DFT results

According to r2SCAN molecular dynamics, the recoil ejection of O from the surface of pristine (100) facet of MgO (kick 25° from the outward normal at a random open azimuth to the O atom, which has 5 O-Mg bonds to the surface and is outermost, 1.41 nm² cell at 0 K, one trajectory after a recoil of 13.17 eV) has a kinetic energy of the O along the normal (at 5.06 fs) of 10.01 eV, a kinetic energy of the O along the normal (at 9.69 fs) of 8.59 eV, a kinetic energy of the O along the normal (at 14.81 fs) of 6.77 eV, a kinetic energy of the O along the normal (at 20.61 fs) of 5.11 eV, a kinetic energy of the O along the normal (at 27.19 fs) of 3.88 eV and a kinetic energy of the O along the normal (at 35.82 fs) of 2.90 eV.
According to r2SCAN molecular dynamics, the recoil ejection of O from the surface of initially bare TiN(100), then modified (N replaced by O: 5.6 per nm²) (kick along the outward normal to the O atom, which has 5 O-Ti bonds to the surface and lies 0.16 Å below the highest atom, 0.71 nm² cell at 0 K, one trajectory after a recoil of 9.549 eV) has a kinetic energy of the O along the normal (at 49.33 fs) of 1.71 eV and a kinetic energy of the O along the normal (at 59.49 fs) of 1.53 eV.